{"formula": "N-decorated O vacancy near the interface of amorphous SiO₂ on amorphous InGaZnO₄ (interface model 2)", "case": "z = 0.5 Å into amorphous SiO₂, with z = 0 at interface 2", "xc": "TASK", "remark": "one site in one model; a metastable level in HSE06; the same calculation in HSE06 missed its lab check", "Et − Ev (+2/+1), a-InGaZnO₄ [eV]": 0.95, "Et − Ev (+1/0), a-InGaZnO₄ [eV]": 0.42}
{"formula": "H-terminated Si(100)-(2×1) (one H per dimer atom)", "case": "etch step (*O)2(*SiH)SiF + HF(g) → (*O)(*SiH)SiF2 + *OH (HF breaking the Si-O back bond; O inserted in two of its back bonds), simulation cell of 1.18 nm²", "xc": "HSE06-D3(BJ)//r2SCAN+rVV10", "remark": "r2SCAN+rVV10 missed its lab check on barriers", "energy barrier from the adsorbed reactants to the transition state [eV]": 0.99, "E(TS) − E(separated reactants) [eV]": 0.64, "activation energy of the reverse reaction [eV]": 1.06}